Sn<sub>2</sub>CdTe<sub>3</sub> in #69; HISS; mean density of states in a window of roughly ±0.4 eV centred on E<sub>F</sub> 0.120 states/eV per atom
V<sub>2</sub>Rh<sub>9</sub>Al in #123; HISS; mean density of states in a window of roughly ±0.4 eV centred on E<sub>F</sub> 0.454 states/eV per atom
Ni<sub>6</sub>Zn<sub>2</sub>C in #123; HSE06; mean density of states in a window of roughly ±0.4 eV centred on E<sub>F</sub> 0.254 states/eV per atom
PtPd3P in C2/m, Ag substituting for Pt, 1 in 6; HSE06; mean density of states in a window of roughly ±0.4 eV centred on E<sub>F</sub> 0.292 states/eV per atom